{"formula": "InAsTe3", "sg": "Cm", "case": "(10-1) surface", "xc": "r²SCAN", "surface energy per unit area [J/m²]": 0.17}
{"formula": "CaB2C2", "sg": "I4/mcm", "case": "(101) surface", "xc": "r²SCAN+rVV10", "surface energy per unit area [J/m²]": 1.69}
{"formula": "Mg8ZnN6", "sg": "P63/mcm", "case": "(11-20) surface", "xc": "r²SCAN", "surface energy per unit area [J/m²]": 1.40}
{"formula": "Ag2InAlSe4", "sg": "I-4", "case": "(110) surface", "xc": "r²SCAN+rVV10", "surface energy per unit area [J/m²]": 0.77}
{"formula": "Nb5Se2", "sg": "I4/mmm", "case": "(001) surface", "xc": "r²SCAN+rVV10", "surface energy per unit area [J/m²]": 0.27}
{"formula": "Mg3BN3", "sg": "P63/mmc", "case": "(10-10) surface", "xc": "r²SCAN", "surface energy per unit area [J/m²]": 1.09}
{"formula": "BiPd2Te3", "sg": "P-3m1", "case": "(0001) surface", "xc": "r²SCAN", "surface energy per unit area [J/m²]": 0.29}
{"formula": "double perovskite Y2NiRuO6", "case": "(011) surface", "xc": "r²SCAN", "surface energy per unit area [J/m²]": 1.62}
{"formula": "KGdPdO3", "sg": "C2/m", "case": "(001) surface", "xc": "r²SCAN", "surface energy per unit area [J/m²]": 0.45}
{"formula": "Cd4GeSe6", "sg": "Cc", "case": "(100) surface", "xc": "r²SCAN+rVV10", "surface energy per unit area [J/m²]": 0.43}
{"formula": "CaHf(BO3)2", "sg": "R-3", "case": "(01-12) surface", "xc": "LDA", "surface energy per unit area [J/m²]": 0.85}
{"formula": "Zn16Ge15SiAs8P24", "sg": "P1", "case": "(1-32) surface", "xc": "r²SCAN", "surface energy per unit area [J/m²]": 0.84}
{"formula": "Sc2Ir5GeB2", "sg": "P4/mbm", "case": "(201) surface", "xc": "r²SCAN", "surface energy per unit area [J/m²]": 2.08}
{"formula": "Na6LiBa2", "sg": "P-3m1", "case": "(01-11) surface", "xc": "r²SCAN+rVV10", "surface energy per unit area [J/m²]": 0.32}
{"formula": "Ca2CdAs2", "sg": "Cm", "case": "(20-1) surface", "xc": "r²SCAN", "surface energy per unit area [J/m²]": 0.77}
{"formula": "MgSnBi2", "sg": "I-42d", "case": "(100) surface", "xc": "r²SCAN+rVV10", "surface energy per unit area [J/m²]": 0.53}